- trigonal Sn3S2Se2Te2 (#156), same cell size and shape as Pt3S2Se2Te2: r2SCAN+rVV10 density of states within about 0.2 eV of the Fermi energy 0.211 states/eV per atom
- tetragonal Hf-Cu-Al compound HfCu5Al4 (#123): LDA (VWN) density of states within about 0.2 eV of the Fermi energy 0.365 states/eV per atom
- TiPt2Se6 (P-3m1): optB86b-vdW density of states within about 0.2 eV of the Fermi energy 0.257 states/eV per atom
- HfZr2N2 (Immm): HSE density of states within about 0.2 eV of the Fermi energy 0.317 states/eV per atom
- trigonal tantalum vanadium nitride TaVN (#157): HSE density of states within about 0.2 eV of the Fermi energy 0.288 states/eV per atom
- InPdAu6 (I4/mmm): LAK density of states within about 0.2 eV of the Fermi energy 0.282 states/eV per atom
- orthorhombic Nb-V-Ni compound NbV3Ni2 (#42), same cell size and shape as Ta3NbNi2: HSE density of states within about 0.2 eV of the Fermi energy 0.563 states/eV per atom
- orthorhombic Si4C3Ge (#25), +2% biaxial (001) strain at constant perpendicular cell length: r²SCAN density of states within about 0.2 eV of the Fermi energy 0.093 states/eV per atom, average in-plane normal stress (+ tensile, − compressive) 6.874 GPa